- SrCu2Au3 (space group P6/mmm), element: Cu: r2SCAN, with a core hole average Cu 2p3/2 binding energy (core-hole method) 932.75 eV, span of 2p3/2 XPS binding energies over all copper sites 0.00 eV